Calculations on MoPt$_{2}$ intermetallic [#71] ((100)-plane biaxial strain: +1.6%) with PBEsol yield a lowest zone-centre optic mode frequency (negative when imaginary) of 104.1 cm⁻¹.
Calculations on scandium indium aluminum nitride (Sc$_{2}$InAl$_{2}$N$_{5}$) [#12] ((001)-plane biaxial strain: +2%) with PBEsol yield a calculated direct gap E$_{g}$,dir of 1.896 eV.
With PET-OMAD-S (machine-learned potential), we obtain for indium gallium antimonide (In$_{3}$GaSb$_{4}$) [#121] a ΔE$_{f}$ of -0.08 eV/atom.
With PBEsol, we obtain for Ta$_{3}$AuZn$_{2}$ intermetallic [#123] a mean atomic volume of 15.9 Å³/atom.
With r2SCAN, we obtain for strontium manganese tin oxide (Sr$_{2}$MnSnO$_{6}$) [#87] ((001)-plane biaxial strain: +1.2%) a mean atomic volume of 12.3 Å³/atom.
Calculations on Au$_{2}$Ga intermetallic [#194] with LDA yield a calculated E$_{gap}$ of 0.00 eV.
With PET-OMat-S (machine-learned potential), we obtain for SrNiAu$_{2}$ intermetallic [#160] a lowest zone-centre optic mode frequency (negative when imaginary) of 56.75 cm⁻¹.
Calculations on lanthanum yttrium vanadium oxide (LaYV$_{2}$O$_{8}$) [#82] ((100)-plane biaxial strain: -2%) with mBEEF yield a calculated direct gap E$_{g}$,dir of 3.235 eV.
Calculations on iron tin germanide (Fe$_{2}$SnGe) [#71] with PBEsol+DMFT yield a calculated E$_{gap}$ of 0.00 eV.
Calculations on BaPdZn$_{2}$ intermetallic [#166] ((0001)-plane biaxial strain: +2.4%) with optB88-vdW yield a density of states within about 0.2 eV of the Fermi energy of 0.560 states/eV per atom, a Fermi-surface average of v$_{F}$ of 5.249 10⁵ m/s, a strain energy per atom of 11.80 meV atom⁻¹ and a mean in-plane stress (negative in compression) of 2.969 GPa.
With LDA, we obtain for Ga$_{3}$NPSb [#156] a mean atomic volume of 19.2 Å³/atom.
With HSE06, we obtain for LaScGa$_{2}$ intermetallic [#123] (uniaxial strain ε = -1% along [001]) a density of states within about 0.2 eV of the Fermi energy of 0.452 states/eV per atom and a Fermi-surface average of v$_{F}$ of 4.978 10⁵ m/s.
Calculations on V6ZnSb [Pm-3] with PET-OMat-S (machine-learned potential) yield a mean atomic volume of 14.4 Å³/atom.
Calculations on PtIr$_{2}$Cu$_{3}$ intermetallic [#187] (under biaxial strain of +2.25% in the (0001) plane, other dimensions fixed) with PBEsol yield a density of states within about 0.2 eV of the Fermi energy of 1.202 states/eV per atom, a strain energy per atom of 25.07 meV atom⁻¹ and a mean in-plane stress (negative in compression) of 12.48 GPa.
With PBEsol+D3, we obtain for magnesium fluorosilicate (MgSiF$_{6}$) [#225] a mean atomic volume of 12.5 Å³/atom.
Calculations on strontium ruthenium arsenide (SrRu$_{2}$As$_{2}$) [#139] with WC yield a density of states within about 0.2 eV of the Fermi energy of 0.359 states/eV per atom.
Calculations on TaRuIrRh intermetallic [#47] with SCAN+rVV10 yield a density of states within about 0.2 eV of the Fermi energy of 0.644 states/eV per atom and a Fermi-surface average of v$_{F}$ of 5.161 10⁵ m/s.
With r2SCAN, we obtain for FrYTe2 [P63/mmc] a lowest zone-centre optic mode frequency (negative when imaginary) of 28.11 cm⁻¹, an ε$_{∞}$ (isotropic average) of 5.898, a mean long-wavelength refractive index of 2.429 and a refractive index difference n$_{e}$ − n$_{o}$ of -0.189.
With PET-OMat-S (machine-learned potential), we obtain for Ag$_{3}$Cu intermetallic [#139] a ΔE$_{f}$ of 0.07 eV/atom.
With TASK, we obtain for Mg$_{2}$Zn$_{3}$Se$_{3}$TeS [#8] (remark: doubtful) a harmonic average of the effective mass of holes over crystal directions of 0.656 m0.
Calculations on Ir$_{2}$Ni intermetallic [#164] (uniaxial strain ε = +2% along [11$\bar{2}$0]) with r²SCAN+rVV10 yield a magnetic moment per atom of 0.18 μB/atom.
Calculations on zinc-blende beryllium sulfide ((111)-plane biaxial strain: -2%) with r2SCAN yield a strain energy per atom of 9.113 meV atom⁻¹ and a mean in-plane stress (negative in compression) of -5.121 GPa.
With PBEsol, we obtain for TaVAu$_{10}$ intermetallic [#44] (remark: not the ground state) a V–neighbour distance averaged over the 12 closest atoms of 2.852 Å.
Calculations on InGa2Te2Se [Cm] with rVV10 (remark: without LO-TO splitting) yield a top zone-centre optical mode of 256 cm⁻¹.
Calculations on Cd$_{4}$SeTe$_{3}$ [#6] ((001)-plane biaxial strain: -0.5%) with HSE06 yield a lowest zone-centre optic mode frequency (negative when imaginary) of 30.17 cm⁻¹.
With SOGGA11, we obtain for calcium molybdenum oxide (CaMo$_{2}$O$_{4}$) [#141] (uniaxial strain ε = +2.4% along [100]) a magnetic moment per atom of 0.00 μB/atom.
With r²SCAN+rVV10, we obtain for yttrium iron gallium carbide (YFe$_{2}$Ga$_{2}$C) [#123] (remark: doubtful: it includes the strain energy of another functional's geometry) a ΔE$_{f}$ of -0.25 eV/atom.
Calculations on yttrium indium selenide (YInSe$_{3}$) [#8] with HSE06+D3(BJ) yield a mean atomic volume of 27.5 Å³/atom.
Calculations on Ti3N [Cmmm] with PBEsol yield a density of states within about 0.2 eV of the Fermi energy of 0.616 states/eV per atom, a Fermi-surface average of v$_{F}$ of 2.834 10⁵ m/s, a G$_{VRH}$ of 66.70 GPa, an aggregate Young's modulus Y (VRH) of 174.0 GPa, an unscreened plasma energy averaged over polarisation directions of 3.454 eV and a direction-averaged ρλ of 14.88 10⁻¹⁶ Ω m².
Calculations on B2 cobalt aluminide [#221] (shear strain of +3.6% between the [110] and [001] directions) with r2SCAN yield a ⟨d$_{NN}$⟩ of 2.404 Å, a shortest Al–neighbor distance in the first coordination shell of 2.404 Å and a longest Al–neighbour distance in the first coordination sphere of 2.487 Å.
Calculations on magnesium zirconium oxide (Mg$_{6}$ZrO$_{8}$) [#225] with PBEsol (remark: without LO-TO splitting) yield a top zone-centre optical mode of 669 cm⁻¹.
Calculations on Ta$_{2}$NbMo$_{3}$ intermetallic [#166] with r2SCAN yield a density of states within about 0.2 eV of the Fermi energy of 0.634 states/eV per atom, an unscreened plasma energy averaged over polarisation directions of 4.479 eV, an ω$_{p}$ (basal plane) of 4.606 eV, a c-axis Drude plasma frequency of 4.213 eV, a direction-averaged ρλ of 12.39 10⁻¹⁶ Ω m² and a ρ$_{0λ}$ within the basal plane of 12.07 10⁻¹⁶ Ω m².